{"formula": "NiPt5GeSi5", "sg": "Pm", "xc": "GGA-PBE", "mean distance from Ni to its 6 nearest neighbours [Å]": 2.460, "mean distance from Pt to its 6 nearest neighbours [Å]": 2.546}